DFT-r2SCAN run on InGaZnO4 in a low-density amorphous state at 5.53 g/cm³, O atom (bonded to 2 Ga and 1 Zn; 3.05 Å from the defect) at interstitial H (charge -1; as a hydroxyl; nearest metals Zn at 2.5 Å, Zn at 2.5 Å, In at 2.6 Å, Ga at 2.7 Å and Ga at 2.9 Å) (remark: not checked against measurements; a learned potential made the glass; metals trap two of the electrons, and in HSE06 such forms are almost never as stable as charge +1; without the cell's charged background, about 0.2 eV higher per unit of positive charge; with the core hole its sign may differ) finished: initial-state O 1s binding-energy shift (relative to its element's mean in the defect-free film) = 0.58 eV, initial-state O 1s binding-energy shift (relative to the same atom without the defect) = 0.29 eV
DFT-r2SCAN run on In-Ga-Zn oxide (amorphous, 1:1:4 metal atomic ratio), O atom (bonded to 1 In, 1 Ga and 1 Zn; 2.95 Å from the defect) at interstitial H (charge -1; as H on metal; nearest metals In at 1.8 Å, In at 2.0 Å, Zn at 3.0 Å, Zn at 3.0 Å and Zn at 3.2 Å) (remark: not checked against measurements; a learned potential made the glass; usually not the lowest form at this charge; includes a lasting rearrangement of the glass; without the cell's charged background, about 0.2 eV higher per unit of positive charge; with the core hole its sign may differ) finished: initial-state O 1s binding-energy shift (relative to its element's mean in the defect-free film) = -0.24 eV, initial-state O 1s binding-energy shift (relative to the same atom without the defect) = 0.00 eV
DFT-r2SCAN run on In-Ga-Zn oxide (amorphous, 3:1:2 metal atomic ratio), O atom (bonded to 2 In and 1 Ga; 3.99 Å from the defect) at interstitial H (charge +1; as a hydroxyl; nearest metals Zn at 2.3 Å, Ga at 2.4 Å, Zn at 2.7 Å, In at 2.8 Å and Ga at 2.9 Å) (remark: not checked against measurements; a learned potential made the glass; without the cell's charged background, about 0.2 eV higher per unit of positive charge; with the core hole its sign may differ) finished: initial-state O 1s binding-energy shift (relative to its element's mean in the defect-free film) = -0.35 eV, initial-state O 1s binding-energy shift (relative to the same atom without the defect) = 0.05 eV
DFT-r2SCAN run on In-Ga-Zn oxide (amorphous, 10:1:1 metal atomic ratio), O atom (bonded to 3 In and 1 Zn; 3.12 Å from the defect) at an O vacancy (charge 0; the missing O was bonded to 3 In; nearest metals In at 2.0 Å, In at 2.1 Å, In at 2.3 Å, In at 2.9 Å and Zn at 3.2 Å) (remark: not checked against measurements; a learned potential made the glass; it may ionize in a larger cell; with the core hole its sign may differ) finished: initial-state O 1s binding-energy shift (relative to its element's mean in the defect-free film) = -0.02 eV, initial-state O 1s binding-energy shift (relative to the same atom without the defect) = -0.03 eV
DFT-r2SCAN run on amorphous In-Ga-Zn oxide (In:Ga:Zn = 2:1:1), O atom (bonded to 1 In and 2 Ga; 2.69 Å from the defect) at an O vacancy holding two H (charge +2; as one H on metal and a hydroxyl; the missing O was bonded to 3 In; nearest metals In at 1.9 Å, In at 2.1 Å, In at 2.3 Å, In at 3.1 Å and Ga at 3.3 Å) (remark: not checked against measurements; a learned potential made the glass; without the cell's charged background, about 0.2 eV higher per unit of positive charge; with the core hole its sign may differ) finished: initial-state O 1s binding-energy shift (relative to its element's mean in the defect-free film) = 0.21 eV, initial-state O 1s binding-energy shift (relative to the same atom without the defect) = 0.21 eV
DFT-r2SCAN run on amorphous In2O3, O atom (bonded to 4 In; 2.83 Å from the defect) (the higher in shift of 2 such) at an O vacancy holding one H (charge +1; as H on metal; the missing O was bonded to 4 In; nearest metals In at 1.9 Å, In at 2.2 Å, In at 2.3 Å, In at 2.5 Å and In at 3.7 Å) (remark: not checked against measurements; a learned potential made the glass; without the cell's charged background, about 0.2 eV higher per unit of positive charge; with the core hole its sign may differ) finished: initial-state O 1s binding-energy shift (relative to its element's mean in the defect-free film) = 0.30 eV, initial-state O 1s binding-energy shift (relative to the same atom without the defect) = 0.09 eV